Calculated properties

According to r2SCAN+rVV10, the band of the bend of SiH bonded to three Si (4 modes per cell) at the reacting site after the step Ga(CH3)3(g) → Ga(CH3)2* + CH3* (at two bonded surface atoms (bare Si and bare Si)) on Si(110) slab with H atoms on the remaining surface sites (1.3 nm² cell) (remark: the product may have lower forms) has a harmonic wavenumber of the lowest mode in the band of 614 1/cm and a harmonic frequency ω of the band's highest-frequency mode of 637 1/cm.
At the DD-PBE0 on HSE06 geometries level, a nearest-neighbor Mg_Si–P_Si pair in 4H-carborundum (4H polytype, charge +1, spin 1, on the quasi-cubic site of Si and the quasi-cubic site of Si, about C1 symmetry) shows a sum of C atomic spin populations of 1.82 electrons, a sum of Mg atomic spin populations of 0.10 electrons, a sum of P atomic spin populations of 0.00 electrons and a sum of Si atomic spin populations of 0.08 electrons.
According to r2SCAN+rVV10, Re_1 on Au(100) (remark: this method missed its lab check on barriers; the adatom is metastable, as it's lower once it enters or rearranges the surface; it may sink or react before it hops) has an activation energy for adatom hopping along the easiest direction of 1.072 eV and an exchange diffusion barrier with a surface atom of 0.070 eV.
According to BEEF-vdW on rescaled rev-vdW-DF2 geometries, the Sc_Si defect 3.8 Å beneath the Co/Si-terminated (110) surface of CoSi2 (remark: the same calculation in rev-vdW-DF2 missed its lab check on pure metals) has a reaction energy ΔE for host + Sc(s) → Sc-substituted host + Si(s) of 0.22 eV.
According to DFT (r2SCAN), an O atom (bonded to 4 Zn at 1.91 to 2.09 Å) in a-InZnO (In:Zn = 1:1) (defect-free, quenched sample 7) (remark: such values missed their lab check; a learned potential made the glass; the sign means little, as η is near 1) has a ¹⁷O quadrupolar coupling constant C_Q of -2.15 MHz and an electric field gradient asymmetry parameter of 0.93.
According to rev-vdW-DF2, the dissociation of adsorbed RhCl(PF3)2 to adsorbed RhCl(PF3) and PF3 on the Rh(211) surface with CH3 preadsorbed at a coverage of 7.9 nm⁻² (1.78 nm² cell) (remark: this method missed its lab check on clean surfaces' barriers; the layer rearranges into a higher form than its reference, and a lower one may exist; a pose with a barely broken bond is lower; an adsorbed state may be short-lived; the search may have missed a lower arrangement of the layer; only an estimate, as no saddle converged) has an Ea from the adsorbed reactant of 0.14 eV.
At the TASK level, H_i near the interfaces of Hf0.5Zr0.5O2 with a SiO2 interlayer on Si(001) (2.1 Å into the amorphous SiO2 from interface 2, the first interface of SiO2 with Hf0.5Zr0.5O2, bonded to 1 O at charge +1, bonded to 1 Hf at charge -1) (remark: one site in one model; one charge is only metastable; not converged with the cell's size; the same calculation in HSE06 missed its lab check) shows a +1/-1 trap level above the silicon valence band edge of -0.21 eV.
At the optB88-vdW//rev-vdW-DF2 level, the reaction Ti(cyclo[CCHCHCHCH])Cl3* → TiCl3* + cyclo[CCHCHCHCH]* on Si-terminated C49-TiSi2(021) (axes a < c < b) (remark: this method puts whole depositions too far uphill; the surface itself rearranges) shows an energy of reaction with all species adsorbed separately of 0.22 eV.
According to RPBE, interfacial Zn at coincident Cu(001)/TiN(001) (one solute atom per 0.83 nm², matched at 13:9 surface cells, rotated by 33.7°, TiN strained by 1.5% and 1.5%) (remark: the same calculation in r2SCAN missed its lab check; an idealized interface, with no sites tried inside the TiN) has a change in ideal work of separation per segregant atom, Rice-Wang thermodynamic model, segregant on the TiN fracture surface (negative if embrittling) of 1.11 eV.
At the level of a mean-field microkinetic model on rev-vdW-DF2 (worse than guessing on published processes), thermal ALD Cu on Cu(111), pulse sequence [CuCl]3 → HI → H2 (doses: 10 Pa for 2 s then 100 Pa for 10 s then 100 Pa for 10 s, with 5 s purges) (remark: this model missed its lab check; growth may be false or begin too cold, as the functionals may put it too far downhill; by-products leave only because the model's crowding weakens their binding; self-limited growth) shows a net Cu GPC at 100 °C of 3.1 atoms/nm², a net Cu GPC at 200 °C of 7.2 atoms/nm², a net Cu GPC at 300 °C of 7.2 atoms/nm² and a net Cu GPC at 400 °C of 7.3 atoms/nm².
At the r2SCAN+rVV10//rev-vdW-DF2 level, the reaction IrCp(CO)2* + O* → IrCp(CO)* + CO2* on Ir(100) (remark: the same calculation in rev-vdW-DF2 missed its lab check; an adsorbate's ring lies on the surface, and has nearly left its metal; the saddle is only one stage's, and another may be higher; DFT didn't follow the whole path) shows an activation energy relative to the separately adsorbed reactants of 1.91 eV.
At the RPBE//r2SCAN+rVV10 level, the reaction BaI2* → Ba vacancy + BaI2(g) at a top Ba atom (originally bonded to 7 F) on (111) facet of BaF2 (1.48 nm² cell) (remark: not checked against measurements; a state may be metastable) shows an etch product desorption energy of 3.81 eV.
At the hybrid DFT (HSE06) level, Fe_Ga in zinc-blende gallium monoarsenide (space group F-43m, #216) (net spin 5 μB at charge 0 and 4 μB at charge -1) (remark: such values missed their lab check) shows an emission linewidth at 0 K for electron capture by the 0 charge state of 0.10 eV and a 0 K emission peak width (FWHM) for capture of a VBM hole by the -1 charge state of 0.10 eV.
At the ωB97M-V/SMD//B3LYP-D4 with 12 explicit outer waters level, aqueous [PtBr(H2O)3]⁺ (square planar, singlet) shows a total outer-water charge (IAO) of 0.42 e.
According to hybrid DFT (HSE06), a nearest-neighbor Nb_Hf–V_O pair in monoclinic hafnium dioxide (charge -2, spin 1/2, on the O site with 4 Hf at a mean 2.20 Å, about C1 symmetry, nucleus: Nb with 6 O at 2.08 to 2.36 Å, part of the defect and with the most spin) (remark: transition-metal guests' couplings missed their lab check; much of the isotropic part may be the PAW potential's error; the PAW potential put a test molecule's isotropic part far off; the orbital term is left out, and may be large) has a smallest-magnitude principal value of the ⁹³Nb hyperfine tensor of -104 MHz, an intermediate-magnitude principal value of the ⁹³Nb hyperfine tensor of -147 MHz, a ⁹³Nb principal hyperfine coupling constant of largest magnitude of -337 MHz and a core-polarization contribution to the ⁹³Nb isotropic hyperfine coupling constant of -43.2 MHz.
According to DFT (PBEsol), W5Si3 (pentatungsten trisilicide) (space group I4/mcm, #140) (W5Si3-type structure, in tension along [001], other stresses relaxed) (remark: past the first instability in r2SCAN) has a tensile Cauchy stress σ at a strain of 22.5% of 30.3 GPa, a tensile Cauchy stress σ at a strain of 25% of 31.2 GPa, a tensile Cauchy stress σ at a strain of 27.5% of 31.9 GPa, a tensile Cauchy stress σ at a strain of 30% of 32.5 GPa, a tensile Cauchy stress σ at a strain of 32.5% of 33.1 GPa and a tensile Cauchy stress σ at a strain of 35% of 33.6 GPa.